BiScSe3 (#160) was studied in r2SCAN, where its E_form equals -1.16 eV per atom.
Si3As4 (I-42m) was studied in r2SCAN+rVV10, where its E_form equals -0.06 eV per atom.
Within r2SCAN, Y3O2NS (#186) is found to have an E_form of -2.97 eV per atom.
Within r2SCANh, Ca6La6ScGa6Al6Hf6SbO48 (R-3) is found to have an E_form of -3.30 eV per atom.
ZrNH (#189) was studied in r2SCAN, where its E_form equals -1.36 eV per atom.
LiAlSi5 (#36) was studied in r2SCAN, where its E_form equals 0.03 eV per atom.
Within r2SCAN, SmLu3O6 (#206) is found to have an E_form of -3.81 eV per atom.
GaVO4 (Pa-3) was studied in r2SCAN, where its E_form equals -2.30 eV per atom.
TaMo3 (#129) was studied in r2SCAN, where its E_form equals -0.14 eV per atom.
Within r2SCAN, Hf3CS2 (P63/mmc) is found to have an E_form of -1.55 eV per atom.
Within rev-vdW-DF2, Li2B (#63) is found to have an E_form of -0.06 eV per atom.
Within r2SCAN, Mo4RuSi3 (#140) is found to have an E_form of -0.38 eV per atom.